V2MoIr (Fm-3m), W substituting for V, 1 in 16
functional: DFT-PBEsol
DOS within ~0.4 eV of EF: 1.137 states/eV per atom

SnAu5Y6 (#65), neutral tin-on-gold antisite (site 2 of 3), cell size N_atoms = 36
functional: DFT-PBEsol
DOS within ~0.4 eV of EF: 0.755 states/eV per atom

CsCl-type FeCo
functional: DFT-PBEsol
DOS within ~0.4 eV of EF: 0.868 states/eV per atom
DOS spin polarization near EF: -64.79 %
maximum site-projected spin moment: 2.764 Bohr magnetons
lab value: ordered moment = 2.9 μB (for Fe)

Ni3Pt (P63/mmc)
functional: hybrid DFT (HSE06)
DOS within ~0.4 eV of EF: 0.432 states/eV per atom
DOS spin polarization near EF: -55.26 %
maximum site-projected spin moment: 1.127 Bohr magnetons

tetragonal AlPt3 (#127), gallium substitutional on aluminum, 1 of 8 replaced
functional: DFT-PBEsol
DOS within ~0.4 eV of EF: 0.529 states/eV per atom

Ti3MgC (#221), neutral magnesium-on-titanium antisite, cell size N_atoms = 40
functional: DFT (r2SCAN)
DOS within ~0.4 eV of EF: 0.591 states/eV per atom

A15 SnMo3 (#223)
functional: DFT-PBEsol
DOS within ~0.4 eV of EF: 0.578 states/eV per atom

AlInTiHf (#99), neutral titanium-on-hafnium antisite, cell size N_atoms = 32
functional: HSE12
DOS within ~0.4 eV of EF: 0.471 states/eV per atom

Bi5Sn2In5 (#12), magnesium substitutional on bismuth (12-fold site), 1 of 15 replaced
functional: DFT-PBEsol
DOS within ~0.4 eV of EF: 0.511 states/eV per atom

Ga2Pt9Ta (#123), lead substitutional on gallium, 1 of 8 replaced
functional: DFT (r2SCAN)
DOS within ~0.4 eV of EF: 0.379 states/eV per atom

Al3Ru2 (#139), arsenic substitutional on aluminum (next to 6 Al and 8 Ru), x_As = 16.7%
functional: WC
remark: doubtful: the average over energy may be far from the value at the Fermi level itself, and can even change the other way
DOS within ~0.4 eV of EF: 0.354 states/eV per atom

TaHf3Se8 (#164), neutral interstitial tantalum, cell size N_atoms = 36
functional: r2SCAN+D3(BJ)
DOS within ~0.4 eV of EF: 0.370 states/eV per atom

Cu2MnGaSe4 (I-42m), neutral Cu-on-Mn antisite, 32-atom cell
functional: DFT (r2SCAN)
DOS within ~0.4 eV of EF: 0.443 states/eV per atom
DOS spin polarization near EF: 35.13 %
total spin moment ms of the cell: 11.08 Bohr magnetons
maximum site-projected spin moment: 4.130 Bohr magnetons

Sn3GeS4Se2Te2 (#8)
functional: rev-vdW-DF2
DOS within ~0.4 eV of EF: 0.171 states/eV per atom

In2Cu4TiSc (#123)
functional: DFT-PBEsol
DOS within ~0.4 eV of EF: 0.642 states/eV per atom

Al3AgTi (#160), neutral interstitial aluminum, cell size N_atoms = 35
functional: vdW-DF-cx
DOS within ~0.4 eV of EF: 0.473 states/eV per atom

NbZr3HfN5 (#8)
functional: DFT (r2SCAN)
DOS within ~0.4 eV of EF: 0.327 states/eV per atom

In5NiLa3 (#157), tin substitutional on indium (9-fold site), 1 of 15 replaced
functional: HSEsol
DOS within ~0.4 eV of EF: 0.381 states/eV per atom

CrB-type NbB (Cmcm), Ir substituting for Nb, 1 in 14
functional: r2SCAN+SOC
DOS within ~0.4 eV of EF: 0.311 states/eV per atom

NbVMo6 (P4/mmm), Ti substituting for Nb, 1 in 4
functional: hybrid DFT (HSE06)
DOS within ~0.4 eV of EF: 0.436 states/eV per atom

In2ZnMg5 (#12)
functional: DFT (r2SCAN)
DOS within ~0.4 eV of EF: 0.358 states/eV per atom

ytterbium rhodium silicide (#139), neutral missing silicon atom, cell size N_atoms = 25
functional: DFT (r2SCAN)
remark: doubtful
DOS within ~0.4 eV of EF: 2.537 states/eV per atom

NbTi2Zr3N6 (#156), carbon substitutional on nitrogen (site 3 of 6), x_C = 4.17%
functional: hybrid DFT (HSE06)
DOS within ~0.4 eV of EF: 0.293 states/eV per atom

Ti5ZrC6 (#164), neutral missing titanium atom (site 3 of 3), cell size N_atoms = 48
functional: optB88-vdW
remark: doubtful: the cell's symmetry or starting geometry may have kept it from a lower structure
DOS within ~0.4 eV of EF: 0.248 states/eV per atom

NbTa5Si4 (#83)
functional: DFT (r2SCAN)
DOS within ~0.4 eV of EF: 0.500 states/eV per atom
Voigt–Reuss–Hill shear modulus: 124.2 GPa
modulus of elasticity (Hill average): 313.7 GPa
ΔE_mix vs. P4/mbm Nb3Si2 and P4/mbm Ta3Si2: 7.807 meV/atom
Poisson's ratio from the Hill-averaged bulk and shear moduli: 0.263
longitudinal wave speed cL in a polycrystal: 5.734 km/s

Zr5Te6 (#164)
functional: DFT (LDA)
DOS within ~0.4 eV of EF: 0.629 states/eV per atom

Pt7Nb (#12), neutral hydrogen at an interstitial site, cell size N_atoms = 32
functional: r2SCAN+SOC
DOS within ~0.4 eV of EF: 0.739 states/eV per atom

Pd13Te3 (#227), cadmium substitutional on palladium (next to 10 Pd and 4 Te), 1 of 26 replaced
functional: hybrid DFT (HSE06)
DOS within ~0.4 eV of EF: 0.416 states/eV per atom

AuMg7 (#225), neutral oxygen at an interstitial site, cell size N_atoms = 64
functional: r2SCAN+D3(BJ)-ATM
remark: doubtful
DOS within ~0.4 eV of EF: 0.418 states/eV per atom

Cu3Al (I4/mmm)
functional: OFR2
DOS within ~0.4 eV of EF: 0.296 states/eV per atom

AlCuNi2 (#166)
functional: DFT (LDA)
DOS within ~0.4 eV of EF: 1.073 states/eV per atom
maximum site-projected spin moment: 0.015 Bohr magnetons

In3MgCa4 (#166), germanium substitutional on indium (14-fold site), 1 of 12 replaced
functional: DFT (r2SCAN)
DOS within ~0.4 eV of EF: 0.435 states/eV per atom